Simulation summary

Sr₃Y₈CuF₃₂ [Pm] / r²SCAN0 (remark: the magnetic order is undecided) / largest atomic moment 0.84 μB / magnetisation 0.02 T
Fe₅Pt₄ [C2/m] / r2SCAN meta-GGA / largest atomic moment 3.20 μB / magnetisation 1.55 T / size of the spin polarisation at Fermi level 53 % / lead of parallel spins over the best other order 26 meV per magnetic atom
Ba2NiPt2 [P-3m1] / r2SCAN meta-GGA / largest atomic moment 0.71 μB / magnetisation 0.00 T / size of the spin polarisation at Fermi level 0.00 % / lead of parallel spins over the best other order -18 meV per magnetic atom
Sc2Co3Si [P63/mmc] / r2SCAN meta-GGA / largest atomic moment 1.45 μB / magnetisation 0.00 T / size of the spin polarisation at Fermi level 0.00 % / lead of parallel spins over the best other order -6 meV per magnetic atom
PrFeGe₂ [P1̄] / r2SCAN meta-GGA (remark: 4f moments left out) / largest atomic moment 2.27 μB / magnetisation 0.00 T / size of the spin polarisation at Fermi level 0.00 % / lead of parallel spins over the best other order -62 meV per magnetic atom
GaVI2Br [Cmcm] / r²SCAN+rVV10 (remark: the magnetic order is undecided) / largest atomic moment 2.59 μB / magnetisation 0.23 T / lead of parallel spins over the best other order 1 meV per magnetic atom
Ni₄PtO₆ [Fddd] / r²SCAN+U / largest atomic moment 1.67 μB / magnetisation 0.00 T / lead of parallel spins over the best other order -59 meV per magnetic atom
Ba₄Mn₄VO₃(PO₄)(P₂O₇)₃ [P1] / r²SCAN+U (remark: the magnetic order is undecided) / largest atomic moment 4.20 μB / magnetisation 0.00 T / lead of parallel spins over the best other order -2 meV per magnetic atom
Ni₆GaTe₈Br₃ [P3̄m1] / r²SCAN+rVV10 (remark: the magnetic order is undecided) / largest atomic moment 0.43 μB / magnetisation 0.04 T / size of the spin polarisation at Fermi level 37 % / lead of parallel spins over the best other order 0.0 meV per magnetic atom
EuIr4B4 [P42/n] / r2SCAN meta-GGA (remark: the magnetic order is undecided) / largest atomic moment 6.62 μB / magnetisation 0.00 T / size of the spin polarisation at Fermi level 0.00 % / lead of parallel spins over the best other order -2 meV per magnetic atom
GeTa16Mo8Se47 [Cm] / r2SCAN meta-GGA (remark: the magnetic order is undecided) / largest atomic moment 0.25 μB / magnetisation 0.01 T
Cu₂VI₅ [Pm] / r2SCAN meta-GGA (remark: the magnetic order is undecided) / largest atomic moment 2.56 μB / magnetisation 0.11 T / size of the spin polarisation at Fermi level 45 % / lead of parallel spins over the best other order 1 meV per magnetic atom
La7O8Te2 [I4mm] / r²SCAN+D4 (remark: the magnetic order is undecided) / largest atomic moment 0.05 μB / magnetisation 0.02 T / size of the spin polarisation at Fermi level 2 %
TiFeIrGa [F4̄3m] / r²SCAN+rVV10 / largest atomic moment 0.73 μB / magnetisation 0.00 T / lead of parallel spins over the best other order -6 meV per magnetic atom
RuZn₃ [I4/mmm] / r2SCAN meta-GGA / largest atomic moment 0.50 μB / magnetisation 0.10 T / size of the spin polarisation at Fermi level 3 % / lead of parallel spins over the best other order 12.5 meV per magnetic atom
SrY₅V₆O₂₄ [I4̄m2] / r²SCAN+U (remark: the magnetic order is undecided) / largest atomic moment 0.07 μB / magnetisation 0.02 T / size of the spin polarisation at Fermi level 83 % / lead of parallel spins over the best other order 1 meV per magnetic atom